Calculations on Ti (space group P6/mmm) with PET-MAD-S 1.6 (machine-learned potential) (remark: without LO-TO splitting) yield a top zone-centre optical mode of 217 1/cm.

With GGA-PBEsol, we obtain for full-Heusler NbFe2Al (space group Fm-3m) (-2% biaxial strain in the (110) plane) (remark: without LO-TO splitting) a top zone-centre optical mode of 373 1/cm.